First-principles data

Formula  Symmetry  System  Theory  Calculated bandgap energy [eV]
Ba3In2As2P2  Cm  (001)-plane biaxial strain: +1.5%, cell clamped out of plane  GW (G0W0@r2SCAN)  0.75